When ZnHf5Sb3 [P6_3/mcm] is calculated with r2SCAN meta-GGA, the resistivity at 300 K (a) is 56 μΩ cm and the resistivity at 300 K (c) is 41 μΩ cm.
We ran PBEsol+SOC on SrPtSb [P-6m2] and found that its resistivity at 300 K (a) is 20 μΩ cm and its resistivity at 300 K (c) is 100 μΩ cm.
When Ni3MgB2 [P6_422] is calculated with r2SCAN meta-GGA, the resistivity at 300 K (a) is 43 μΩ cm and the resistivity at 300 K (c) is 22 μΩ cm.
We ran r2SCAN meta-GGA on Rh2YB2C [I4/mmm] and found that its resistivity at 300 K (a) is 17 μΩ cm and its resistivity at 300 K (c) is 21 μΩ cm.